Ca2 Np1 O4 (space group Pbam)
functional: r2SCAN shifted to the HSE06 gap
refractive index n along [100] at λ = 589 nm: 1.92
refractive index at 589 nm for light polarized along b: 1.94
refractive index along the c axis at 589 nm: 1.97

Mg1 Ni1 Sc2 (space group P4/mmm)
functional: r2SCAN meta-GGA
K<sub>0</sub>: 66 GPa